DFT results

3C-SiC:NV⁻ with back Sn+Sn+Sn at an applied strain of (−0.1, −0.1, −1)% by PBE (216 sites) → zero-field splitting D 1048 MHz, C-13 Fermi contact constant A_FC at C1 78.4 MHz, ¹³C anisotropic hyperfine parameter b (C1 site) 20.5 MHz
NV⁻ center in diamond by PBE (216 sites) → zero-field splitting D 2320 MHz, ¹³C anisotropic hyperfine parameter b (C1 site) 26.3 MHz